{"formula": "tetragonal Tl2PbI2Br2", "sg": "I4/mmm", "xc": "r2SCAN+rVV10", "valence-band separation Ev1 − Ev2 [eV]": 0.79}
{"formula": "trigonal K3Li2PdF9", "sg": "P-3m1", "xc": "r²SCAN", "valence-band separation Ev1 − Ev2 [eV]": 0.01}
{"formula": "zinc blende indium(III) antimonide", "sg": "F-43m", "xc": "r2SCAN+rVV10", "valence-band separation Ev1 − Ev2 [eV]": 0.00}
{"formula": "Cs2Na2TiTe4", "sg": "C222", "xc": "r2SCAN+rVV10", "valence-band separation Ev1 − Ev2 [eV]": 0.59}
{"formula": "orthorhombic YMoN3", "sg": "Ama2", "xc": "r²SCAN", "valence-band separation Ev1 − Ev2 [eV]": 0.48}
{"formula": "SrCd2ZnF8", "sg": "P-1", "xc": "r²SCAN", "valence-band separation Ev1 − Ev2 [eV]": 0.19}
{"formula": "monoclinic barium sulphite", "sg": "P2_1/m", "xc": "r²SCAN", "valence-band separation Ev1 − Ev2 [eV]": 0.00}
{"formula": "rhombohedral TlBi(SeO4)2", "sg": "R-3", "xc": "r²SCAN", "valence-band separation Ev1 − Ev2 [eV]": 0.71}